Computed values

With GGA-PBEsol, we obtain for IrMn intermetallic (P4/mmm, no. 123) (+3% uniaxial strain along [110], other dimensions held) a density of states within about 0.2 eV of the Fermi level of 0.977 states/eV per atom, a mean Fermi velocity of 4.874 10⁵ m/s and a spin polarisation near the Fermi level of 16.49 %.

Calculations on Hf3N4 (trihafnium tetranitride) (I-43d, no. 220) with GLLB-SC yield a hole mass (harmonic mean over directions) of 1.401 m_e.